Simulation summary

| compound | space group | system | functional | remark | Hf 4f core-level shift relative to the perfect crystal [eV] | initial-state contribution to the Hf 4f core-level shift relative to the perfect crystal [eV] | final-state contribution to the Hf 4f core-level shift relative to the perfect crystal [eV] |
|---|---|---|---|---|---|---|---|
| monoclinic HfO2 | P21/c | Pb on Hf's site, charge 0, atom: Hf with 7 O at 2.04 to 2.25 Å, 3.5 Å from the defect | r²SCAN ΔSCF | such values missed their lab check, which had only other elements; the frozen core may make Hf's shifts 10 to 20% too large | -0.08 | -0.08 | 0.00 |